Simulation summary

Crystal & Symmetry & Case & Functional & Remark & Isotropic ²⁹Si hyperfine coupling a [MHz] & Axial ²⁹Si hyperfine coupling b (A∥ = a + 2b) [MHz] \\
\hline
4H-SiC & P63mc & Mg on Si's site next to vanadium (V, which isn't a vacancy) on Si's site, 4H polytype, charge +1, spin 1, on the hexagonal site of Si and the quasi-cubic site of Si, about Cs symmetry, nucleus: Si with 4 C at 1.85 to 1.88 Å, 1.85 Å from the atom with the most spin, mean of 2 alike & DD-PBE0 on HSE06 geometries & the isotropic part lacks core polarization & 11.1 & -0.46 \\
diamond cubic Si & - & substitutional Cl (Cl_Si), charge 0, spin 1/2, about C1 symmetry, nucleus: Si with 4 Si at 2.35 to 2.36 Å, 3.65 Å from the atom with the most spin & PBEsol on HSE06 geometries & may be spin-contaminated; the isotropic part lacks core polarization & -18.6 & -1.62 \\
beta-Si3N4 & P63/m & Hf on Si's site next to Si on N's site, charge 0, spin 1/2, on the N site with 3 Si at a mean 1.74 Å, about C1 symmetry, nucleus: Si with 1 N at 2.03 Å and 2 Si at 2.34 to 2.35 Å, part of the defect and with the most spin & r2SCAN on HSE06 geometries & the isotropic part lacks core polarization & -128 & -57.5 \\